1. 211 MAX phase Hf₂AlC, (112̄0) face, 6.5 Å thick layer: HSE12 density of states within about 0.2 eV of the Fermi level 0.395 states/eV per atom
2. La3Au2Ag3 (space group P-62m): HSE06 density of states within about 0.2 eV of the Fermi level 0.627 states/eV per atom
3. inverse Heusler Mn₂CoGa, (110) face, 8.0 Å thick layer: N12 (remark: doubtful) density of states within about 0.2 eV of the Fermi level 1.058 states/eV per atom, spin polarisation near the Fermi level 18.14 %, largest spin moment on one atom 3.031 μB
4. Nb5GaSn2 (space group C2/c), (010) surface, 10.6 Å film: PBEsol density of states within about 0.2 eV of the Fermi level 0.849 states/eV per atom
5. MnFe2CoNi2 (space group P4/mmm), (110) surface, 6.9 Å film: PBEsol (remark: doubtful) density of states within about 0.2 eV of the Fermi level 1.064 states/eV per atom, largest spin moment on one atom 3.824 μB
6. trigonal V₃WAl₂C₂ (space group P3m1), (112̄0) face, 5.8 Å thick layer: SOGGA density of states within about 0.2 eV of the Fermi level 0.747 states/eV per atom
7. orthorhombic Ti₂Co₃Al (space group Cmmm): N12 density of states within about 0.2 eV of the Fermi level 0.758 states/eV per atom, spin polarisation near the Fermi level 21.64 %, largest spin moment on one atom 0.707 μB
8. NbRuRhAl, (110) film, about 8 Å thick, with Ti for the outermost Al: PBEsol density of states within about 0.2 eV of the Fermi level 0.793 states/eV per atom
9. Hf₃Nb₂C₃N₂, (110)-oriented slab, thickness: approx. 9 Å, indexing: ordered cell, substitution: B for outermost C: PBEsol density of states within about 0.2 eV of the Fermi level 0.255 states/eV per atom
10. orthorhombic PtSbSe (space group Pmn2₁), (110) face, 9.6 Å thick layer: r²SCAN density of states within about 0.2 eV of the Fermi level 0.384 states/eV per atom
11. Pt₂Pd₃Zn₂, (100)-oriented slab, thickness ≈ 13 Å, indices referred to the ordered cell: r²SCAN density of states within about 0.2 eV of the Fermi level 0.739 states/eV per atom
12. tetragonal ZrCoPt₂ (space group I4/mmm), (100) face, 5.8 Å thick layer: PBEsol density of states within about 0.2 eV of the Fermi level 1.205 states/eV per atom, spin polarisation near the Fermi level -32.89 %, largest spin moment on one atom 1.742 μB
13. tetragonal CrPd₈ (space group I4/mmm), (100) face, 12.3 Å thick layer: PBEsol (remark: not the ground state) density of states within about 0.2 eV of the Fermi level 1.734 states/eV per atom, spin polarisation near the Fermi level 35.63 %, largest spin moment on one atom 2.752 μB
14. orthorhombic Mg₂ZnSi (space group Amm2), (010) face, 11.7 Å thick layer: r²SCAN density of states within about 0.2 eV of the Fermi level 0.333 states/eV per atom
15. MnNi₄Ge, (100)-oriented slab, thickness: approx. 11 Å, indexing: ordered cell, substitution: Fe for outermost Ni: HSE06 density of states within about 0.2 eV of the Fermi level 0.229 states/eV per atom, spin polarisation near the Fermi level 17.93 %, largest spin moment on one atom 3.829 μB
16. cubic YZrZn₂ (space group Fm3̄m), (110) face, 7.2 Å thick layer: PBEsol density of states within about 0.2 eV of the Fermi level 1.086 states/eV per atom
17. tetragonal TiV₂ (space group I4/mmm), (110) face, 4.3 Å thick layer: HSE06 density of states within about 0.2 eV of the Fermi level 1.056 states/eV per atom
18. orthorhombic ScNiGa₂ (space group Cmcm), (001) face, 6.4 Å thick layer: r²SCAN density of states within about 0.2 eV of the Fermi level 0.735 states/eV per atom
19. monoclinic Y₆CSe₅ (space group C2/m), (010) face, 5.9 Å thick layer: PBEsol density of states within about 0.2 eV of the Fermi level 0.643 states/eV per atom
20. trigonal IrCo₃Ni₂ (space group P3m1), (112̄0) face, 3.8 Å thick layer: LDA density of states within about 0.2 eV of the Fermi level 1.737 states/eV per atom, spin polarisation near the Fermi level -46.43 %, largest spin moment on one atom 1.896 μB
21. tetragonal ZrAuGe₂ (space group P4/nmm): HSE06 density of states within about 0.2 eV of the Fermi level 0.334 states/eV per atom
22. Pd2Te3 (space group R-3c), (10-11) surface, 8.6 Å film: HSE06 density of states within about 0.2 eV of the Fermi level 0.396 states/eV per atom
23. cubic InSnBi (space group F4̄3m), (110) face, 12.9 Å thick layer: SG4 density of states within about 0.2 eV of the Fermi level 0.439 states/eV per atom
24. tetragonal Mn₂CrCGe (space group I4/mcm), (100) face, 5.2 Å thick layer: r²SCAN density of states within about 0.2 eV of the Fermi level 0.543 states/eV per atom, spin polarisation near the Fermi level 7.50 %, largest spin moment on one atom 3.152 μB
25. Ba2YS3, (10-10) film, about 14 Å thick (on the ordered crystal's own axes), with Sr for the outermost Ba: HSE12s+SOC density of states within about 0.2 eV of the Fermi level 0.276 states/eV per atom
26. hexagonal Sc₃CoAl₃Sn₂ (space group P6̄2m), (101̄0) face, 12.0 Å thick layer: PBEsol density of states within about 0.2 eV of the Fermi level 0.575 states/eV per atom
27. tetragonal TaPt₈ (space group I4/mmm): r²SCAN density of states within about 0.2 eV of the Fermi level 0.827 states/eV per atom
28. MgNiIn (space group Pnma), (010) surface, 8.6 Å film: HSE06 density of states within about 0.2 eV of the Fermi level 0.401 states/eV per atom
29. tetragonal Ba₂MoO₄ (space group I4/mmm), (001) face, 6.7 Å thick layer: PBEsol density of states within about 0.2 eV of the Fermi level 0.488 states/eV per atom
30. Sr₂Pd, (001)-oriented slab, approximately 10 Å thick, with La on the outermost Sr sites: PBEsol+SOC density of states within about 0.2 eV of the Fermi level 0.931 states/eV per atom
31. rhombohedral V₄Mo₃ (space group R3̄m), (0001) face, 12.4 Å thick layer: HSE06 density of states within about 0.2 eV of the Fermi level 0.721 states/eV per atom
32. orthorhombic Pd₆Cu₅Ge (space group Cmmm), (010) face, 12.6 Å thick layer: r²SCAN+D3(BJ)-ATM density of states within about 0.2 eV of the Fermi level 0.299 states/eV per atom